Simulation summary

crystal & space group & functional & result \\
\hline
BaAu3Ga2 & P6/mmm & MACE-MPA-0 (machine-learned potential) & C44 18.35 GPa; ν (Hill average) 0.371; speed of sound (longitudinal, polycrystalline) 2.901 km s⁻¹; transverse sound velocity vt of the polycrystalline aggregate 1.314 km s⁻¹; Debye temperature (elastic) 156.4 K \\
BaInCu2 & R3m & DFT-HSE06 & C44 -1.42 GPa \\
In3GaS3Se3 & R3 & DFT (LDA) & C44 15.83 GPa; ν (Hill average) 0.374; speed of sound (longitudinal, polycrystalline) 4.377 km s⁻¹; transverse sound velocity vt of the polycrystalline aggregate 1.962 km s⁻¹; Debye temperature (elastic) 234.4 K \\
CdZn3O4 & P-4m2 & MACE-MPA-0+D3(BJ) (machine-learned potential) & C44 43.75 GPa; ν (Hill average) 0.385; speed of sound (longitudinal, polycrystalline) 5.242 km s⁻¹; transverse sound velocity vt of the polycrystalline aggregate 2.265 km s⁻¹; Debye temperature (elastic) 322.8 K \\
Ga5PAs4 & I-4m2 & GFN1-xTB (tight binding) & C44 38.71 GPa; ν (Hill average) 0.276; Vickers hardness HV from an empirical formula 4.645 GPa; speed of sound (longitudinal, polycrystalline) 4.572 km s⁻¹; transverse sound velocity vt of the polycrystalline aggregate 2.542 km s⁻¹; Debye temperature (elastic) 293.4 K \\
NaBaAs & P4/nmm & PET-OMat-S (machine-learned potential) & C44 17.27 GPa; ν (Hill average) 0.243; speed of sound (longitudinal, polycrystalline) 3.547 km s⁻¹; transverse sound velocity vt of the polycrystalline aggregate 2.066 km s⁻¹; Debye temperature (elastic) 217.2 K \\
Zr2RuPd & Fm-3m & DFT-PBEsol & C44 53.39 GPa; ν (Hill average) 0.408; speed of sound (longitudinal, polycrystalline) 4.877 km s⁻¹; transverse sound velocity vt of the polycrystalline aggregate 1.919 km s⁻¹; Debye temperature (elastic) 249.4 K \\
TlGa3Al2P6 & P3m1 & GFN1-xTB (tight binding) & C44 26.68 GPa; ν (Hill average) 0.283; speed of sound (longitudinal, polycrystalline) 5.218 km s⁻¹; transverse sound velocity vt of the polycrystalline aggregate 2.869 km s⁻¹; Debye temperature (elastic) 332.6 K \\
CaMnSi2O6 & R-3 & PET-OMat-S (machine-learned potential) & C44 30.86 GPa; max. Γ phonon freq. (computed cell) 1041 cm^-1; ν (Hill average) 0.318; speed of sound (longitudinal, polycrystalline) 6.309 km s⁻¹; transverse sound velocity vt of the polycrystalline aggregate 3.258 km s⁻¹; Debye temperature (elastic) 460.1 K \\
Ti4IrCu3 & P4mm & MACE-MPA-0 (machine-learned potential) & C44 73.13 GPa; ν (Hill average) 0.342; speed of sound (longitudinal, polycrystalline) 5.184 km s⁻¹; transverse sound velocity vt of the polycrystalline aggregate 2.539 km s⁻¹; Debye temperature (elastic) 346.8 K \\
KNa2Au3SbP & R3m & DFT-PBEsol & C44 16.98 GPa; ν (Hill average) 0.307; speed of sound (longitudinal, polycrystalline) 2.671 km s⁻¹; transverse sound velocity vt of the polycrystalline aggregate 1.410 km s⁻¹; Debye temperature (elastic) 162.1 K \\
HfNb3O6 & R-3 & MACE-MPA-0 (machine-learned potential) & C44 61.95 GPa; ν (Hill average) 0.328; speed of sound (longitudinal, polycrystalline) 5.602 km s⁻¹; transverse sound velocity vt of the polycrystalline aggregate 2.832 km s⁻¹; Debye temperature (elastic) 388.8 K \\
Y3PdIn2Al3 & P-62m & SevenNet-l3i5 (machine-learned potential) & C44 36.29 GPa; ν (Hill average) 0.330; speed of sound (longitudinal, polycrystalline) 4.398 km s⁻¹; transverse sound velocity vt of the polycrystalline aggregate 2.216 km s⁻¹; Debye temperature (elastic) 263.8 K \\
B2Ga2Al3P7 & R3m & GFN1-xTB (tight binding) & C44 38.81 GPa; ν (Hill average) 0.301; Vickers hardness HV from an empirical formula 6.047 GPa; speed of sound (longitudinal, polycrystalline) 7.021 km s⁻¹; transverse sound velocity vt of the polycrystalline aggregate 3.748 km s⁻¹; Debye temperature (elastic) 466.4 K \\
ZrFeNiSi2 & I-4m2 & MACE-MPA-0 (machine-learned potential) & C44 103.9 GPa; ν (Hill average) 0.275; speed of sound (longitudinal, polycrystalline) 6.709 km s⁻¹; transverse sound velocity vt of the polycrystalline aggregate 3.739 km s⁻¹; Debye temperature (elastic) 516.5 K \\
NiAgCu2 & I-4m2 & EAM (force field) & C44 39.94 GPa; ν (Hill average) 0.415; speed of sound (longitudinal, polycrystalline) 3.890 km s⁻¹; transverse sound velocity vt of the polycrystalline aggregate 1.482 km s⁻¹; Debye temperature (elastic) 211.1 K \\